Simulation summary

rhombohedral TiPt in R-3m
functional: RPA@r2SCAN
remark: doubtful: it includes the strain energy of another functional's geometry
energy relative to the P213 phase: 246.7 meV atom⁻¹

TaGe in F-43m
functional: RPA@r2SCAN
energy relative to the P213 phase: 1432 meV atom⁻¹

cubic FeSi in Pm-3m
functional: MACE-MPA-0 (machine-learned potential)
energy relative to the P213 phase: -11.32 meV atom⁻¹

rhombohedral AlCo in R-3m
functional: MS2
remark: doubtful: it includes the strain energy of another functional's geometry
energy relative to the P213 phase: 190.6 meV atom⁻¹

cubic CO in Fm-3m
functional: r2SCAN50
remark: doubtful: it includes the strain energy of another functional's geometry
energy relative to the P213 phase: 3568 meV atom⁻¹